Simulation summary

HSE predicts that N replacing O, plus added H, near the interface of an amorphous HfO2 layer on amorphous In2O3 (5.5 Å into the amorphous In2O3 from interface 1) (remark: one site in one model; one charge is only metastable; the passivant doesn't stay bonded at the defect; a nearby site is lower; a lower state of another sort isn't counted; includes a wider rearrangement of the stack; an unsure charge correction; this method missed its lab check) has a (+6/+5) charge transition level above the a-In2O3 VBM of 3.79 eV and a (+5/+4) charge transition level above the a-In2O3 VBM of 3.09 eV.